r2SCAN meta-GGA predicts that SrCaYRuO$_{6}$ in Pc (at 600 K) has a median phonon mean free path for heat conduction of 14 nm, a median v$_{g}$ (heat carriers) of 3.5 km s⁻¹ and a median lifetime of heat-carrying phonons of 2.9 ps. r2SCAN meta-GGA predicts that Y$_{6}$WO$_{12}$ in R$\bar{3}$ (remark: without LO-TO splitting) has a maximum zone-center phonon frequency (no LO-TO splitting) of 797 cm-1. r2SCAN meta-GGA predicts that BaMg$_{2}$FeH$_{8}$ in P$\bar{3}$m1 has a total (electronic + ionic) dielectric constant of 12.0. r²SCAN and HSE06 predicts that SrCrSeO$_{6}$ in C2 has a C44 of 41.6 GPa, a C55 of 46.0 GPa, a C66 of 51.1 GPa, a C15 of 21.6 GPa, a C25 of -20.7 GPa and a C35 of 2.9 GPa. In the lab, MnSO3(H2O)3 (gravegliaite, Pnma) shows a refractive index of 1.596 (single crystal, at 589 nm, middle principal value). HSE06 hybrid DFT gives MnSO$_{3}$·3H$_{2}$O in P2$_{1}$/c a high-frequency relative permittivity of 2.58, an optical index n of 1.61, a birefringence magnitude of 0.045, a sub-bandgap reflectance of 0.054 and an electronic dipole polarizability of 10.3 Å³ per formula unit. r²SCAN+rVV10 gives CuIn$_{3}$P$_{2}$Te$_{2}$ in P$\bar{4}$m2 (at 600 K) a phonon thermal conductivity in the a direction inside one 100 nm grain of 3.1 W/mK, a κ$_{L}$ along b in a single 100 nm grain of 3.1 W/mK and an intragranular κ$_{lat}$ along the c axis (grain size 100 nm) of 1.7 W/mK. r2SCAN meta-GGA gives triclinic CuWO$_{4}$ in P$\bar{1}$ a phonon cutoff frequency of 938 cm-1, a frequency of the uppermost LO branch as q → 0 of 938 cm-1, an average phonon wavenumber of 384 cm-1, a Debye temp. (from avg. phonon frequency) of 736 K, a maximum phonon gap width Δω$_{max}$ of 27 cm-1 and a zero-point vibrational energy of 71.3 meV/atom. r²SCAN and r²SCAN+U predicts that K2NiF4-type SrLaCoO$_{4}$ in I4mm (remark: signs depend on the cell's orientation) has a linear EO (Pockels) coefficient r$_{13}$ of 7.10 pm/V, a linear EO (Pockels) coefficient r$_{51}$ of 2.89 pm/V and a linear EO (Pockels) coefficient r$_{33}$ of 1.05 pm/V. r²SCAN+rVV10 and r²SCAN gives CuGa$_{2}$AsTe$_{2}$ in I$\bar{4}$m2 a maximum thickness-shear electromechanical coupling coefficient k² of 0.4 %, a maximum effective transverse piezoelectric coefficient e$_{31}$,f of 0.14 C/m2 and a max. energy harvesting FoM of 0.2 GPa. r²SCAN and r²SCAN+rVV10 predicts that ordered W$_{0.5}$Mo$_{0.5}$S$_{2}$ in P$\bar{6}$m2 has a total (electronic + ionic) dielectric constant of 11.3. r²SCAN+SOC gives keutschite (AgCu$_{2}$AsS$_{4}$) (remark: The undoped crystal's own electrons and holes change the coefficient by 10 μV/K or more up to 10¹⁹ per cm³ at 600 K and up to 10²⁰ at 900 K, and the second set's often at heavier doping and lower temperature too. Those values hang on the gap, and on giving electrons and holes the same relaxation time. r2SCAN usually makes a gap too narrow. HSE06 gives these bands a gap of 1.21 eV) an a-axis Seebeck coefficient α$_{a}$ (undoped, T = 300 K) of -389 μV K⁻¹, an a-axis Seebeck coefficient α$_{a}$ (undoped, T = 600 K) of -113 μV K⁻¹, an a-axis Seebeck coefficient α$_{a}$ (undoped, T = 900 K) of -38 μV K⁻¹, a thermoelectric power of the undoped crystal parallel to the c axis at 300 K of -394 μV K⁻¹, a thermoelectric power of the undoped crystal parallel to the c axis at 600 K of -88 μV K⁻¹ and a thermoelectric power of the undoped crystal parallel to the c axis at 900 K of 35 μV K⁻¹. r2SCAN meta-GGA gives Sr$_{6}$Cr$_{9}$O$_{2}$S$_{22}$ in R$\bar{3}$ a √⟨u²⟩ per Cartesian component for Sr at 0 K of 0.051 Å, a √⟨u²⟩ per Cartesian component for Cr at 0 K of 0.046 Å, a √⟨u²⟩ per Cartesian component for O at 0 K of 0.066 Å and a √⟨u²⟩ per Cartesian component for S at 0 K of 0.055 Å.